Relaxed structures from a DFT study of an ordered monolayer of the alkyne C14H26 (R-C≡CH → RCC* + ½ H2, R = dodecyl) on bare Rh(111)

They can include metastable forms, forms that only their symmetry keeps from distorting, and reference structures, such as a clean host or a free molecule. Many lattices were held, and may come from another functional. Learned potentials proposed many of the starting structures, and made any amorphous part.

A slab (14 C, 25 H and 12 Rh atoms), relaxed in rev-vdW-DF2 with the first 6 atoms held:
51
Lattice="0 4.6394 0 -4.0178 -2.3197 0 0 0 42" pbc="T T F"
Rh -1.339 -0.773 1
Rh -2.679 1.546 1
Rh 0 1.546 1
Rh -2.679 -1.547 3.187
Rh -1.339 0.773 3.187
Rh 0 3.093 3.187
Rh -4.015 2.3 5.348
Rh -2.659 -0.01 5.373
Rh -1.326 2.325 5.361
Rh -0.077 1.614 7.542
Rh -2.705 1.614 7.555
Rh -1.426 -0.666 8.062
C -3.898 0.66 8.938
C -2.579 0.52 9.398
C -2.012 0.951 10.722
H -0.939 0.703 10.773
H -2.074 2.058 10.759
H -2.753 -0.742 11.868
C -2.755 0.364 11.93
H -3.817 0.675 11.889
C -2.123 0.811 13.248
H -1.071 0.465 13.285
H -2.074 1.918 13.27
H -2.939 -0.786 14.465
C -2.864 0.32 14.491
H -3.908 0.693 14.471
H -1.153 0.361 15.814
C -2.19 0.753 15.793
H -2.092 1.857 15.804
H -3.041 -0.802 17.04
H -3.958 0.708 17.044
C -2.928 0.3 17.053
C -2.224 0.723 18.343
H -2.095 1.824 18.346
H -1.198 0.302 18.354
H -3.093 -0.803 19.612
C -2.959 0.297 19.614
H -3.982 0.724 19.608
H -1.22 0.286 20.901
C -2.24 0.719 20.895
H -2.098 1.819 20.891
H -3.115 -0.79 22.178
C -2.971 0.309 22.173
H -3.991 0.744 22.169
H -1.225 0.298 23.447
C -2.243 0.732 23.449
H -2.1 1.829 23.438
C -2.977 0.32 24.725
H -3.101 -0.776 24.776
H -3.984 0.767 24.767
H -2.432 0.638 25.628

A slab (14 C, 25 H and 12 Rh atoms), relaxed in rev-vdW-DF2 with the first 6 atoms held:
51
Lattice="0 4.6394 0 -4.0178 -2.3197 0 0 0 42" pbc="T T F"
Rh -1.339 -0.773 1
Rh -2.679 1.546 1
Rh 0 1.546 1
Rh -2.679 -1.547 3.187
Rh -1.339 0.773 3.187
Rh 0 3.093 3.187
Rh -0.017 0.012 5.349
Rh -2.693 -0.011 5.372
Rh -1.339 2.306 5.361
Rh -2.585 1.574 7.533
Rh -1.262 3.847 7.568
Rh -3.888 -0.752 8.021
C -1.484 0.73 8.931
C -2.312 -0.302 9.389
H -2.457 2.607 10.616
C -2.43 -0.935 10.744
H -3.431 -0.668 11.134
H -0.377 3.747 11.467
C -1.376 -0.539 11.783
H -1.315 0.564 11.838
H -1.8 2.43 13.097
C -1.754 3.536 13.153
H -2.788 -0.779 13.389
H -3.841 1.224 14.158
H -0.742 0.406 14.333
C -0.845 3.942 14.314
H -1.504 2.359 15.638
C -1.397 3.463 15.657
H -2.426 -0.782 15.776
H -3.568 1.118 16.798
H -0.429 0.33 16.875
C -0.567 3.87 16.874
H -2.234 -0.774 18.249
H -1.347 2.339 18.192
C -1.212 3.439 18.192
H -0.28 0.312 19.433
H -3.428 1.093 19.4
C -0.427 3.853 19.437
H -1.257 2.339 20.745
C -1.115 3.439 20.739
H -2.135 -0.768 20.763
H -0.212 0.318 21.992
H -3.36 1.1 21.986
C -0.36 3.859 22
H -2.087 -0.747 23.295
H -1.222 2.356 23.292
C -1.072 3.453 23.291
H -0.186 0.328 24.591
H -3.338 1.095 24.594
C -0.323 3.873 24.555
H -0.864 3.573 25.465

A slab (14 C, 25 H and 12 Rh atoms), relaxed in rev-vdW-DF2 with the first 6 atoms held:
51
Lattice="0 4.6394 0 -4.0178 -2.3197 0 0 0 42" pbc="T T F"
Rh -1.339 -0.773 1
Rh -2.679 1.546 1
Rh 0 1.546 1
Rh -2.679 -1.547 3.187
Rh -1.339 0.773 3.187
Rh 0 3.093 3.187
Rh -2.664 0.002 5.332
Rh -4.009 2.322 5.389
Rh -1.327 2.315 5.381
Rh -0.032 1.52 7.606
Rh -2.685 1.554 7.599
Rh -1.331 3.845 7.593
C -2.612 0.052 8.914
C -3.538 -0.661 9.557
H -0.144 0.08 10.793
C -0.056 1.185 10.841
H -1.104 1.541 10.919
H -2.24 -1.111 12
C -3.268 -0.706 12.074
H -3.165 0.396 12.079
H -0.018 0.043 13.35
C -3.927 -1.174 13.371
H -0.942 1.547 13.419
H -2.137 -1.168 14.592
C -3.168 -0.765 14.633
H -3.059 0.338 14.654
C -3.849 -1.231 15.919
H -3.963 2.306 15.896
H -0.862 1.495 15.956
C -3.101 -0.826 17.189
H -2.977 0.275 17.207
H -2.074 3.397 17.16
C -3.799 -1.279 18.471
H -0.808 1.459 18.496
H -3.924 2.26 18.452
C -3.058 -0.874 19.745
H -2.036 3.336 19.728
H -2.921 0.225 19.758
C -3.771 -1.311 21.024
H -0.776 1.436 21.038
H -3.906 2.228 21.012
C -3.035 -0.905 22.3
H -2.892 0.195 22.308
H -2.015 3.301 22.29
C -3.753 -1.33 23.581
H -0.753 1.426 23.588
H -3.899 2.213 23.57
C -3.007 -0.919 24.85
H -2.879 0.175 24.898
H -2.001 3.269 24.882
H -3.544 -1.234 25.758

A slab (28 C, 50 H and 28 Rh atoms), relaxed in rev-vdW-DF2 with the first 14 atoms held:
106
Lattice="-6.6964 -6.9591 0 4.0178 -2.3197 0 0 0 42" pbc="T T F"
Rh -2.678 -7.732 1
Rh -4.018 -5.413 1
Rh -1.339 -5.413 1
Rh -2.679 -3.093 1
Rh 0 -3.093 1
Rh 2.679 -3.093 1
Rh 1.339 -0.773 1
Rh -5.357 -6.186 3.187
Rh -2.678 -6.186 3.187
Rh 0 -6.186 3.187
Rh -1.339 -3.866 3.187
Rh 1.339 -3.866 3.187
Rh 0 -1.546 3.187
Rh 2.679 -1.546 3.187
Rh -1.329 -2.325 5.347
Rh -6.674 -6.951 5.351
Rh -4.024 -6.967 5.394
Rh -1.329 -6.955 5.367
Rh -2.663 -4.65 5.353
Rh -0.007 -4.648 5.361
Rh 1.341 -2.304 5.354
Rh -0.027 -3.072 7.513
Rh 2.608 -3.103 7.533
Rh -2.695 -7.668 7.564
Rh -4.069 -5.41 7.576
Rh -2.681 -3.002 7.551
Rh -1.329 -5.388 7.973
Rh 1.321 -0.783 8.024
C -2.903 -9.089 8.909
C -2.848 -4.427 8.904
C -0.142 -6.552 9.35
C 2.457 -2.044 9.339
H 0.744 -2.726 10.385
H -1.889 -6.869 10.504
C 1.798 -2.483 10.61
H -1.492 -2.203 10.619
C -0.81 -6.731 10.681
H -4.231 -6.472 10.951
H -0.72 -5.77 11.229
C 2.45 -3.673 11.325
H 1.765 -1.614 11.296
C -4.315 -5.556 11.564
H -0.537 -1.092 11.628
H -3.302 -5.326 11.943
H 0.596 -4.328 12.2
H -2.258 -8.385 12.294
C 1.617 -4.068 12.542
C -5.292 -5.784 12.721
H -1.705 -3.795 12.735
H -4.638 -7.792 13.218
H 1.492 -3.184 13.198
H -1.447 -7.144 13.251
C -1.851 -2.904 13.376
C -4.867 -6.842 13.739
H -0.849 -2.643 13.769
H 0.237 -5.837 14.123
H -3.922 -6.535 14.228
H -0.192 -0.411 14.298
C -2.789 -3.245 14.534
C -5.94 -7.095 14.8
H -2.124 -5.283 14.862
H 1.058 -4.652 15.138
H -2.135 -8.469 15.339
H 1.325 -2.17 15.271
C -2.306 -4.364 15.455
C 1.128 -1.222 15.809
H -1.328 -4.091 15.896
H -4.286 -4.925 16.121
H -4.614 -7.916 16.305
H -0.904 -1.716 16.372
C -3.308 -4.661 16.57
C 0.053 -1.459 16.869
H -2.702 -6.705 16.957
H -3.489 -3.733 17.149
H 0.596 -3.505 17.324
H -0.14 -0.514 17.414
C -2.879 -5.772 17.528
C 0.418 -2.556 17.869
H -1.905 -5.511 17.985
H -4.881 -6.287 18.168
H 1.382 -2.305 18.353
H -1.609 -3.036 18.46
C -3.906 -6.032 18.629
C -0.646 -2.781 18.943
H -3.35 -8.081 19.051
H -4.08 -5.092 19.191
H -0.105 -4.825 19.411
H -0.825 -1.83 19.482
C -3.503 -7.134 19.606
C -0.275 -3.87 19.949
H -2.522 -6.888 20.055
H -5.508 -7.598 20.265
H 0.693 -3.617 20.423
H -2.298 -4.326 20.56
C -4.528 -7.358 20.718
C -1.33 -4.081 21.035
H 2.716 -2.462 21.176
H -4.675 -6.41 21.269
H -0.796 -6.141 21.521
H -1.49 -3.128 21.573
C 2.569 -1.501 21.698
C -0.952 -5.176 22.033
H -3.181 -8.214 22.208
H 1.8 -1.655 22.473
H -0.015 -4.928 22.559
H -1.736 -5.322 22.792

A slab (28 C, 50 H and 28 Rh atoms), relaxed in rev-vdW-DF2 with the first 14 atoms held:
106
Lattice="-6.6964 -6.9591 0 4.0178 -2.3197 0 0 0 42" pbc="T T F"
Rh -2.678 -7.732 1
Rh -4.018 -5.413 1
Rh -1.339 -5.413 1
Rh -2.679 -3.093 1
Rh 0 -3.093 1
Rh 2.679 -3.093 1
Rh 1.339 -0.773 1
Rh -5.357 -6.186 3.187
Rh -2.678 -6.186 3.187
Rh 0 -6.186 3.187
Rh -1.339 -3.866 3.187
Rh 1.339 -3.866 3.187
Rh 0 -1.546 3.187
Rh 2.679 -1.546 3.187
Rh -1.333 -6.972 5.348
Rh 0.012 -4.657 5.347
Rh 1.344 -2.317 5.329
Rh -4.022 -6.951 5.401
Rh -2.69 -4.651 5.363
Rh -1.33 -2.335 5.365
Rh -0.004 -0.006 5.387
Rh -1.333 -5.368 7.549
Rh -2.656 -3.121 7.517
Rh -5.397 -7.699 7.602
Rh -2.72 -7.748 7.561
Rh -0.027 -3.141 7.622
Rh 2.657 -3.114 7.618
Rh -3.99 -5.426 7.994
C -1.478 -6.776 8.914
C 1.281 -2.135 8.919
C 1.334 -3.439 9.28
C -2.798 -6.623 9.354
H -2.368 -3.036 10.136
H -4.534 -6.984 10.51
C 1.438 -4.322 10.473
C -3.449 -6.891 10.674
H -2.902 -8.99 10.759
H -0.688 -4.593 10.775
H 2.328 -4.001 11.049
H -3.311 -5.989 11.305
C -2.95 -8.122 11.445
C 0.203 -4.354 11.386
H -1.923 -7.95 11.816
H 0.035 -3.355 11.831
H -3.477 -4.07 11.973
H 1.788 -1.668 12.182
C 0.399 -5.412 12.473
C -3.907 -8.408 12.603
H -1.694 -5.707 12.963
H -2.672 -2.892 13.012
H -0.677 -1.199 12.968
H -4.034 -7.482 13.201
C -0.734 -5.537 13.489
C 3.198 -2.581 13.543
H -4.404 -5.306 13.914
H -6.533 -6.995 13.999
H -0.852 -4.583 14.04
H 1.17 -2.989 14.173
C -0.482 -6.676 14.479
C 2.157 -2.804 14.641
H -3.519 -4.201 14.97
H -1.44 -2.572 15.03
H -2.543 -7 15.072
H 2.039 -1.866 15.22
C -1.558 -6.841 15.552
C -1.541 -1.628 15.602
H -5.194 -6.617 15.933
H -1.651 -5.899 16.128
H -0.554 -1.453 16.073
H 0.425 -4.269 16.211
C -5.281 -5.675 16.512
C 1.414 -4.122 16.687
H -4.289 -5.517 16.978
H -2.254 -3.905 17.063
H -3.309 -8.327 17.151
H 1.331 -3.182 17.269
C -2.312 -8.175 17.61
C -2.326 -2.963 17.642
H 0.732 -0.998 17.965
H -1.335 -2.822 18.114
H -2.389 -7.239 18.198
H -0.364 -5.576 18.253
C -6.021 -7.019 18.553
C 0.626 -5.438 18.728
H -5.013 -6.879 18.99
H -3.061 -5.221 19.117
H 2.658 -2.657 19.242
H 0.555 -4.494 19.304
C -3.125 -4.275 19.692
C 3.671 -2.553 19.677
H -0.033 -2.35 19.965
H -2.134 -4.141 20.166
H -3.052 -8.59 20.291
H -1.166 -6.855 20.297
C -0.059 -1.431 20.583
C -4.194 -4.417 20.776
H 0.954 -1.328 21.013
H -3.9 -6.543 21.171
H 1.916 -4.031 21.304
H -0.231 -5.796 21.356
C -3.938 -5.589 21.724
C -1.081 -1.597 21.707
H -2.976 -5.473 22.249
H -0.863 -2.482 22.326
H 2.934 -3.037 22.371
H -4.73 -5.676 22.485

A slab (28 C, 50 H and 28 Rh atoms), relaxed in rev-vdW-DF2 with the first 14 atoms held:
106
Lattice="-6.6964 -6.9591 0 4.0178 -2.3197 0 0 0 42" pbc="T T F"
Rh -2.678 -7.732 1
Rh -4.018 -5.413 1
Rh -1.339 -5.413 1
Rh -2.679 -3.093 1
Rh 0 -3.093 1
Rh 2.679 -3.093 1
Rh 1.339 -0.773 1
Rh -5.357 -6.186 3.187
Rh -2.678 -6.186 3.187
Rh 0 -6.186 3.187
Rh -1.339 -3.866 3.187
Rh 1.339 -3.866 3.187
Rh 0 -1.546 3.187
Rh 2.679 -1.546 3.187
Rh -0.002 -4.646 5.344
Rh -6.688 -6.958 5.351
Rh -4.036 -6.968 5.407
Rh -1.343 -6.971 5.355
Rh -2.68 -4.652 5.381
Rh -1.336 -2.324 5.351
Rh 1.327 -2.307 5.358
Rh -0.06 -3.101 7.508
Rh 2.588 -3.132 7.52
Rh -2.731 -7.705 7.559
Rh -1.388 -5.45 7.644
Rh -2.623 -3.074 7.569
Rh -4.09 -5.432 7.711
Rh 1.3 -0.817 8.028
C 0.257 -6.07 8.932
C 3.741 -2.19 8.91
C 2.408 -2.087 9.34
C -0.908 -6.531 9.401
H 0.645 -2.702 10.34
H -2.714 -6.937 10.436
C 1.707 -2.525 10.589
H -1.639 -2.265 10.565
C -1.66 -6.716 10.67
H -5.04 -6.424 11.012
H -1.654 -5.736 11.191
C 2.267 -3.763 11.298
H 1.704 -1.67 11.296
C -5.123 -5.488 11.595
H -0.746 -1.227 11.705
H -4.101 -5.22 11.924
H 0.339 -4.459 11.96
H -3.044 -8.24 12.431
C 1.311 -4.18 12.415
H -2.048 -3.909 12.695
C -2.024 -8.018 12.8
H 1.097 -3.299 13.055
H 1.231 -0.793 13.17
C -2.226 -3.002 13.307
H -2.112 -7.072 13.37
C -5.603 -6.816 13.746
H -1.248 -2.74 13.756
H -0.187 -5.897 13.96
H -4.612 -6.579 14.179
C 0.786 -5.63 14.416
H 3.112 -2.649 14.421
H -2.632 -5.354 14.812
C 0.084 -0.111 14.867
H 0.597 -4.704 14.995
H 0.619 -2.18 15.218
C -2.806 -4.418 15.378
H -2.731 -8.462 15.457
H -1.832 -4.158 15.837
C 0.475 -1.252 15.807
H -0.797 -7.231 16.014
H 1.459 -1.034 16.267
H -1.54 -1.726 16.438
C -3.838 -4.67 16.477
H -3.287 -6.724 16.882
C -0.559 -1.505 16.903
H 0.017 -6.052 17.045
H -0.04 -3.574 17.284
C -3.45 -5.785 17.448
H 3.309 -2.893 17.485
H -2.476 -5.545 17.916
C -0.183 -2.637 17.859
H -5.469 -6.261 18.066
H 0.798 -2.417 18.323
C -4.495 -6.024 18.537
H -2.204 -3.096 18.488
H -3.968 -8.082 18.953
C -1.225 -2.869 18.954
H -4.657 -5.082 19.099
H -0.711 -4.93 19.376
C -4.118 -7.137 19.513
H -1.374 -1.926 19.517
C -0.854 -3.982 19.933
H -3.139 -6.905 19.976
H 0.561 -0.625 20.144
H 0.126 -3.756 20.395
C -5.159 -7.359 20.611
H -2.873 -4.422 20.567
C -1.896 -4.194 21.032
H 2.062 -2.471 21.054
H -5.303 -6.414 21.169
H -1.375 -6.263 21.493
H -2.038 -3.244 21.581
C 1.916 -1.515 21.585
C -1.519 -5.302 22.015
H -3.838 -8.242 22.108
H 1.137 -1.67 22.348
H -0.576 -5.067 22.536
H -2.298 -5.45 22.779

A slab (28 Rh atoms), relaxed in rev-vdW-DF2 with the first 14 atoms held:
28
Lattice="-6.6964 -6.9591 0 4.0178 -2.3197 0 0 0 42" pbc="T T F"
Rh -2.678 -7.732 1
Rh -4.018 -5.413 1
Rh -1.339 -5.413 1
Rh -2.679 -3.093 1
Rh 0 -3.093 1
Rh 2.679 -3.093 1
Rh 1.339 -0.773 1
Rh -5.357 -6.186 3.187
Rh -2.678 -6.186 3.187
Rh 0 -6.186 3.187
Rh -1.339 -3.866 3.187
Rh 1.339 -3.866 3.187
Rh 0 -1.546 3.187
Rh 2.679 -1.546 3.187
Rh -4.016 -6.961 5.354
Rh -1.337 -6.96 5.354
Rh -2.676 -4.641 5.354
Rh 0.002 -4.641 5.354
Rh -1.337 -2.321 5.354
Rh 1.342 -2.321 5.354
Rh 0.002 -0.002 5.354
Rh -5.358 -7.729 7.529
Rh -2.68 -7.729 7.528
Rh -4.019 -5.409 7.528
Rh -1.341 -5.409 7.529
Rh -2.679 -3.09 7.528
Rh -0.001 -3.089 7.528
Rh 2.678 -3.09 7.528

A slab (14 C, 25 H and 16 Rh atoms), relaxed in rev-vdW-DF2 with the first 8 atoms held:
55
Lattice="-2.6785 -4.6394 0 4.0178 -2.3197 0 0 0 42" pbc="T T F"
Rh 1.339 -5.413 1
Rh 0 -3.093 1
Rh 2.679 -3.093 1
Rh 1.339 -0.773 1
Rh -1.339 -3.866 3.187
Rh 1.339 -3.866 3.187
Rh 0 -1.547 3.187
Rh 2.679 -1.547 3.187
Rh 0.012 -4.644 5.355
Rh 2.681 -4.63 5.365
Rh 1.361 -2.322 5.353
Rh -0.002 -0.006 5.366
Rh 1.315 -5.407 7.526
Rh -0.062 -3.109 7.545
Rh -1.338 -5.34 7.564
Rh 2.683 -3.098 7.998
C 1.146 -2.131 8.905
C -0.184 -2.008 9.339
H 2.075 -4.792 10.422
H -0.307 -4.478 10.461
C -0.861 -2.391 10.62
C -0.371 -3.703 11.25
H -0.743 -1.557 11.341
H 0.647 -3.57 11.657
H -2.343 -4.262 11.901
H 1.805 -1.637 12.233
C -1.333 -4.164 12.343
C -0.946 -5.485 13.007
H -1.419 -3.378 13.119
H 0.064 -5.399 13.451
H -0.274 -1.349 13.639
H 1.151 -3.392 14.051
C 0.735 -1.265 14.087
C 1.08 -2.574 14.796
H 0.659 -0.456 14.841
H 2.084 -2.494 15.255
H -0.946 -3.023 15.405
H 0.444 -5.079 15.88
C 0.057 -2.947 15.868
C 0.369 -4.247 16.609
H -0.016 -2.12 16.602
H 1.366 -4.173 17.084
H -1.672 -4.666 17.188
C -0.678 -4.592 17.668
H 2.366 -2.086 17.718
C -0.388 -5.883 18.433
H -0.756 -3.754 18.389
H 0.603 -5.811 18.92
H 0.241 -1.631 18.992
C 1.229 -1.564 19.485
H 1.596 -3.714 19.574
H 1.155 -0.716 20.192
C 1.508 -2.853 20.258
H 2.453 -2.782 20.821
H 0.704 -3.077 20.977

A slab (14 C, 25 H and 16 Rh atoms), relaxed in rev-vdW-DF2 with the first 8 atoms held:
55
Lattice="-2.6785 -4.6394 0 4.0178 -2.3197 0 0 0 42" pbc="T T F"
Rh 1.339 -5.413 1
Rh 0 -3.093 1
Rh 2.679 -3.093 1
Rh 1.339 -0.773 1
Rh -1.339 -3.866 3.187
Rh 1.339 -3.866 3.187
Rh 0 -1.547 3.187
Rh 2.679 -1.547 3.187
Rh 1.34 -6.953 5.36
Rh 0.014 -4.656 5.351
Rh -1.345 -2.329 5.37
Rh 1.348 -2.329 5.356
Rh 2.665 -3.077 7.526
Rh 1.274 -0.816 7.546
Rh -0.011 -3.026 7.567
Rh 1.361 -5.422 7.975
C -0.236 -4.603 8.868
C -1.049 -3.556 9.339
H 2.115 -3.401 10.242
C -1.145 -3.056 10.751
H -0.208 -1.104 10.753
C 2.816 -3.86 10.969
H 1.955 -5.826 11.175
H -0.298 -3.474 11.327
H 2.049 -1.43 12.005
C 2.368 -3.539 12.398
H 1.318 -3.863 12.522
H 0.89 -6.439 12.841
C 2.496 -2.069 12.794
H 2.949 -4.155 13.113
H -0.891 -4.251 13.827
H 0.757 -1.935 14.075
C 1.845 -1.753 14.141
C -0.585 -4.962 14.62
H 0.503 -4.807 14.762
H 2.219 -2.463 14.905
H -1.273 -2.471 15.635
H -2.411 -4.73 15.757
C -1.321 -4.617 15.914
C -1.025 -3.207 16.426
H 0.063 -3.101 16.605
H -1.054 -5.355 16.697
H 1.142 -5.261 17.515
H 2.302 -3.022 17.456
C 2.229 -5.172 17.702
C 2.543 -3.774 18.234
H -0.386 -1.365 18.41
H -1.558 -3.601 18.486
H 0.704 -3.506 19.34
H 1.9 -1.258 19.302
C 1.792 -3.428 19.521
C 2.131 -2.035 20.051
H 2.026 -4.186 20.291
H 3.204 -1.952 20.289
H 1.564 -1.796 20.965

A slab (14 C, 25 H and 16 Rh atoms), relaxed in rev-vdW-DF2 with the first 8 atoms held:
55
Lattice="2.6785 4.6394 0 -5.3571 0 0 0 0 42" pbc="T T F"
Rh -2.679 1.546 1
Rh 0 1.546 1
Rh -1.339 3.866 1
Rh 1.339 3.866 1
Rh -4.018 0.773 3.187
Rh -1.339 0.773 3.187
Rh -2.679 3.093 3.187
Rh 0 3.093 3.187
Rh 0.001 4.632 5.341
Rh -4.021 2.303 5.369
Rh -1.333 2.306 5.368
Rh -2.679 4.62 5.393
Rh 0.006 1.523 7.521
Rh -2.674 1.562 7.609
Rh -1.354 3.827 7.646
Rh 1.361 3.824 7.648
C -2.642 0.188 8.933
C -0.044 3.528 9.309
H -0.452 1.692 10.303
H -3.328 2.234 10.475
C -0.075 2.702 10.548
C 1.295 2.569 11.231
H -0.812 3.155 11.242
H 1.635 3.56 11.586
H -4.55 0.621 12.012
H -2.072 0.884 12.204
C -4.112 1.569 12.385
C -2.743 1.271 12.995
H 0.557 1.932 13.173
H -2.281 2.212 13.353
H -0.608 3.973 13.788
H 1.897 4.169 13.972
C -2.81 0.268 14.147
C 1.23 4.574 14.757
H -3.479 0.661 14.937
H -0.966 0.868 15.11
H 0.657 2.649 15.564
H -2.191 2.822 15.753
C 1.144 3.581 15.916
C -2.857 3.239 16.533
H 0.477 3.989 16.7
H -2.367 4.171 16.879
H -3.444 1.325 17.355
H -0.938 1.483 17.556
C -2.955 2.258 17.701
C -1.604 1.917 18.327
H -3.624 2.677 18.477
H -1.109 2.851 18.66
H -2.195 0.02 19.177
H -5.022 0.187 19.386
C -1.705 0.954 19.511
C -0.346 0.63 20.131
H -2.372 1.389 20.278
H 0.139 1.542 20.518
H 2.241 4.558 20.967
